According to DFT (LDA), Mg₅ZnO₆ (C2/m, No. 12) (uniaxial strain ε = -3.6% along [100]) has a hole mass (harmonic mean over directions) of 1.786 m_e, an energy relative to the unstrained cell of 11.40 meV/atom and a uniaxial stress, positive in tension of -11.61 GPa.